A (100) slab of Y2AlSi2 (space group Immm, #71) (d_slab = 12.2 Å) was studied in DFT-r2SCAN, where its density of states within about 0.2 eV of the Fermi level equals 0.544 states/eV per atom.
TaW6 (space group Fmmm, #69) was studied in DFT-r2SCAN, where its density of states within about 0.2 eV of the Fermi level equals 0.361 states/eV per atom.